Calculated properties

We ran r²SCAN ΔSCF on r²SCAN+rVV10 geometries on a C atom (in C6H15O3Si; bonded to 2 H, O and C; one of 3 alike) of the adsorbed product of the step O-H* + Si(OEt)4 → O-Si(OEt)3* + EtOH on amorphous SiO2 with 4.1 OH groups/nm² (coverage 0.69 per nm²) (remark: its lab check passed, but had no case like this; one small patch, and a learned potential made the glass; the surface is metastable, as it has a lower form; the product may have lower forms) and found that its core-level C 1s binding energy (from the vacuum level of the adsorbate-free surface, calibrated to one measured line) is 292.04 eV.